c-[CH(SiI₂)CHCHCHCH] adsorbed on Mo₅Si₃(110) with Si termination / rev-vdW-DF2 (remark: some starts fell apart, so it may be short-lived) / longest C-C bond length in the adsorbate: 1.57 angstrom
CH₃CH(CH₃)OH* on Ir(111) with C5H5 preadsorbed at 1.9 nm⁻², 1.61 nm² cell / rev-vdW-DF2 (remark: the layer has a lower arrangement that the search missed) / longest C-C bond length in the adsorbate: 1.52 angstrom / length of the C–O bond in the adsorbed state: 1.46 angstrom
Cu(P(CH3)3)(acac) adsorbed on Al-terminated θ-CuAl2(001) precovered with 5.5 C2H5 per nm², 1.83 nm² cell, acac: acetylacetonate / rev-vdW-DF2 (remark: the surface itself rearranges; an adsorbed state may be short-lived; it may split as it lands) / longest C-C bond length in the adsorbate: 1.51 angstrom / max. Cu-O bond length (adsorbate): 2.01 angstrom / length of the C–O bond in the adsorbed state: 1.28 angstrom / length of the Cu–P bond in the adsorbed state: 2.12 angstrom / max. C-P bond length (adsorbate): 1.84 angstrom
Zr(CH3CH(CH2)CH3)I3 adsorbed on Al-terminated D023-ZrAl3(110) / rev-vdW-DF2 / longest C-C bond length in the adsorbate: 1.55 angstrom / max. Zr-I bond length (adsorbate): 3.02 angstrom